amorphous Ga-Zn oxide (Ga:Zn = 1:2), Zn atom (bonded to 5 O at 1.97 to 2.30 Å), defect-free, quenched sample 5
functional: r2SCAN
remark: such values missed their lab check; a learned potential made the glass
C_Q(⁶⁷Zn): -15.3 MHz
EFG asymmetry parameter η: 0.77